HfPt2Ni (space group I4/mmm) was studied in SevenNet-l3i5 (machine-learned potential), where its energy of formation equals -0.88 eV per atom.